Computed values

| compound | symmetry | system | method | electron affinity [eV] |
|---|---|---|---|---|
| orthorhombic Cd₃STe₂ | Imm2 | (010) surface plane, 13.3 Å film | HSE06 hybrid DFT | 3.98 |